compound; space group; system; theory; remark; result
Cu3AlS4; I-42m, tetragonal; Cl replacing S, 1-in-16 replacement; DFT-r2SCAN; -; "cell parameter a 5.237 Å; cell length c 10.59 Å; average distance from the dopant site to its 4 nearest neighbors 2.567 Å; relative change in volume per atom 1.371 %"
BaSi2; P6/mmm; K substituting for Ba, 1 in 12; DFT-r2SCAN; -; density of states within about 0.4 eV of the Fermi energy 0.521 states/eV per atom
YTaN2O; Pnma, orthorhombic; (1 1 0) surface, 9.2-Å-thick slab; DFT-r2SCAN; -; electron affinity χ 3.26 eV
ZrTaSnSe6; Cm, monoclinic; -; HSE06+D3(BJ); -; density of states within about 0.2 eV of the Fermi energy 0.195 states/eV per atom
WNi2; P6/mmm; (10-10) surface, 14.0 Å film; HISS; -; density of states within about 0.2 eV of the Fermi energy 0.612 states/eV per atom
CaScSb; P4/nmm, tetragonal; neutral interstitial Sb, 24-atom supercell; DFT-PBEsol; -; density of states within about 0.4 eV of the Fermi energy 0.910 states/eV per atom
TeS; P1, triclinic; Se replacing S (site 3 of 3), 1-in-12 replacement; DFT-PBEsol; -; "cell parameter a 4.068 Å; unit-cell parameter b 4.168 Å; cell length c 10.52 Å; mean dopant–nearest-neighbour distance 2.298 Å; relative change in volume per atom 0.335 %"
Hg3Zn2Te5; Imm2, orthorhombic; (1 0 0) surface, 8.9-Å-thick slab; HSE12; -; ionization energy 5.64 eV
Ni8InSn2; Immm, orthorhombic; (0 0 1) surface, 16.4-Å-thick slab; HISS; -; density of states within about 0.2 eV of the Fermi energy 0.448 states/eV per atom
CuCdAlS3; Cm; -; PET-OMAD-S (machine-learned potential); -; "polycrystalline shear modulus in the Voigt-Reuss-Hill approximation 25.33 GPa; isotropic Young's modulus in the Voigt–Reuss–Hill (VRH) scheme 68.31 GPa; Poisson's ratio (Voigt–Reuss–Hill average) 0.349; longitudinal sound speed in the polycrystalline material 5.135 km s⁻¹; shear sound speed (polycrystalline) 2.476 km s⁻¹; Debye temperature from elastic constants 305.1 K"
VIr2; I41/amd, tetragonal; -; DFT (LDA); -; calculated electronic band gap 0.00 eV
V3Te2; I4/mmm; -; DFT-r2SCAN; -; density of states within about 0.4 eV of the Fermi energy 0.669 states/eV per atom
Ba2PtSi; R3m; (11-20) surface, 6.5 Å film; DFT-r2SCAN; -; "average nearest-neighbour interatomic distance 2.807 Å; separation of the film's two opposite outermost atomic planes 4.885 Å; closest atom–atom distance 2.351 Å"
Ba2AlSiP; P21/m; -; DFT-PBEsol; doubtful: the gap is so narrow that the bands may be crossed or inverted; calculated electronic band gap 0.14 eV
InSn5GaBi; P4/mmm; -; PBEsol+D3; -; calculated electronic band gap 0.00 eV
Sc3CoCu2; P4/mmm, tetragonal; -; DFT-PBEsol; -; "cell parameter a 3.135 Å; cell length c 9.689 Å"
Ba2Nb5O9; P4/mmm, tetragonal; Ru replacing Nb (5-fold site), 1-in-10 replacement; DFT-HSE06; -; density of states within about 0.4 eV of the Fermi energy 0.140 states/eV per atom
Zr3Pt2NiAl3; P-62m, hexagonal; -; MS0; -; E_form -1.02 eV per atom
NbSe2Cl2; P-1, triclinic; -; HSE06+D3(BJ); -; "calculated largest eigenvalue gap in the neighborhood of the Fermi level 1.876 eV; calculated HOMO-LUMO gap 1.876 eV"
AlB2; -; (10-11) film, about 10 Å thick, with In for the outermost Al; DFT-PBEsol; -; "average nearest-neighbour interatomic distance 1.911 Å; vertical distance between the top and bottom atoms 10.23 Å; minimum distance d_min from a substitution site to any atom in the rest of the slab 2.453 Å"
MgY3Cu8; Cm, monoclinic; neutral missing Y atom (next to 12 Cu, 1 Mg and 3 Y), 36-atom supercell; DFT-PBEsol; -; density of states within about 0.4 eV of the Fermi energy 0.613 states/eV per atom
CsRbTeF6; P3, trigonal; neutral missing F atom (4-fold site), 27-atom supercell, elemental reference states; DFT (LDA); doubtful: it includes the strain energy of another functional's geometry; formation enthalpy 3.97 eV
RbNaMg2P2; P4mm, tetragonal; neutral missing Rb atom, 24-atom supercell; DFT-r2SCAN; -; "mean outward displacement of first-shell atoms from the defect site -0.068 Å; greatest distance moved by any host atom 0.189 Å"
Sc10As3Se3; P31m; neutral Sc vacancy (5-fold site), 48-atom cell, from the pure elements; DFT-HSE06; doubtful: it includes the strain energy of another functional's geometry; formation enthalpy 1.27 eV